Q: What does HSE06 ΔSCF on r2SCAN+rVV10 geometries give for a surface Hf atom (bonded to 6 O, and to F of the adsorbate; 1.1 Å below the adsorbate-free surface's top heavy atom) beside intact adsorbed MoF6 on monoclinic HfO2(001) hydroxylated to 7.6 bridged OH groups/nm² (surface concentration Γ = 0.95 nm⁻²) (remark: its lab check passed, but had no case like this; its calibration, in a metal, may not carry over; at best metastable, as a reacted form is lower; less sure for a transition metal in a compound)?
A: The Hf 4f7/2 BE (vs. E_vac of the adsorbate-free surface, one-point calibration to experiment) is 21.89 eV.

Q: What does transition-state theory with Eckart tunneling on ωB97M-V//ωB97X-D3(BJ) give for the gas-phase protolysis Ni(CH2CHCH2)Cp + CH3C(O)OH → Ni(CH2CHCH2)(CH3C(O)O) + CpH (remark: this method missed its lab check on rates; part of the path wasn't followed, so the barrier may be higher)?
A: The log10 P_rxn (per collision, T = 100 °C, high-pressure limit) is -14.2, the log10 P_rxn (per collision, T = 200 °C, high-pressure limit) is -12.5, the log10 P_rxn (per collision, T = 300 °C, high-pressure limit) is -11.4 and the log10 P_rxn (per collision, T = 400 °C, high-pressure limit) is -10.6.

Q: What does TASK give for O-site C with added H close to the a-Al2O3/a-InGa3Zn2O8 interface (at a depth of 1.8 Å in amorphous InGa3Zn2O8 from interface 1) (remark: one site in one model; a metastable level in HSE06; the glass itself may hold the carrier; the passivant doesn't stay bonded at the defect; includes a wider rearrangement of the stack; an unsure charge correction; the same calculation in HSE06 missed its lab check)?
A: The +7/+5 CTL referenced to the VBM of amorphous InGa3Zn2O8 is 2.37 eV.

Task: estimate the RPBE//rev-vdW-DF2 result for ScCp3 adsorbed on Al/Sc-terminated Al3Sc(111) precovered with 10.3 Sc per nm² (A = 2.03 nm²) (remark: the same calculation in rev-vdW-DF2 missed its lab check on clean surfaces; an adsorbed state may be short-lived; it may split as it lands).
Answer: ΔE_ads (negative for stable adsorption) -0.79 eV

Task: estimate the DFT-HSE06 result for oxygen vacancy (V_O) in amorphous indium gallium zinc oxide with In:Ga:Zn = 2:1:1 (independent structural model 2 with 171 atoms) (remark: a learned potential made the glass; not checked against measurements; the RPA puts such levels lower in energy).
Answer: trap depth below E_C of the (+2/0) level, with the energetically preferred site taken for each charge -0.47 eV

Q: What does DFT-r2SCAN give for the N–vacancy complex (N(O)–V(La)) in rhombohedral AlLaO3 (most stable configuration of each charge state) (remark: rough, as the host's stress is far from linear; not checked against measurements)?
A: The relaxation volume in charge state +1 with the Fermi level at the valence band maximum is 2.8 Å3 and the ΔV_rel (q = +1, E_F = E_C) is 1.9 Å3.

Q: What does TASK give for In_P point defect near the interface of a coherent In0.5Ga0.5As epilayer on InP(001) (5.2 Å deep in InP, measured from interface 1, 4-fold coordinated by In) (remark: one site in one model; one charge is only metastable; the same calculation in HSE06 missed its lab check)?
A: The E(-1/-2) − E_V, with E_V of In0.5Ga0.5As is 0.86 eV.

Task: estimate the optB88-vdW//rev-vdW-DF2 result for SiH3Cl(a) → SiH2Cl(a) + H(a) on Si-terminated Mo3Si(110) predosed to a coverage of 8.9 Cl atoms/nm² (A = 1.35 nm²) (remark: not checked against measurements).
Answer: reaction energy at infinite separation of the adsorbed species 0.88 eV